Simulation summary

At the optB88-vdW//rev-vdW-DF2 level, Mo(PhEt)2 adsorbed on Mo(110) precovered with 9.1 O per nm² (1.75 nm² cell, PhEt: ethylbenzene) (remark: the same calculation in rev-vdW-DF2 missed its lab check on clean surfaces; includes a transfer of charge that depends on the cell, and is probably overstated) shows an adsorption energy (negative if bound) of -2.08 eV. According to rev-vdW-DF2//r2SCAN+rVV10, the reaction Ru(dmbd)(CO)3 → Ru(dmbd)(CO)2* + CO (Ru(dmbd)(CO)3 = tricarbonyl(2,3-dimethylbutadiene)ruthenium) at a full inhibitor layer of bis(dimethylamino)dimethylsilane (bound by SiMe2(NMe2)2 + H* → SiC4H12N* + C2H7N; 0.7 per nm²) on methylated amorphous SiO<sub>2</sub> with 2.8 Si-CH<sub>3</sub>/nm² and 1.4 OH/nm² (model of SiOCH) (cell footprint 1.45 nm²) (remark: not checked against measurements; a spectator ligand has slipped on or left its metal; one patch of a glass that a learned potential made; the slab may have a lower form) has a reaction energy (from the separated reactants to the separated products) of 2.40 eV.